Simulation summary

ZrSSe, two-dimensional crystal; GGA-PBEsol; frequency of the lowest Γ-point optical mode (negative values denote imaginary frequencies): 116.6 cm^-1
Rb₅CuSe₃ in P-62m, No. 189, (11-20)-plane biaxial strain: +2%; r²SCAN; frequency of the lowest Γ-point optical mode (negative values denote imaginary frequencies): 19.52 cm^-1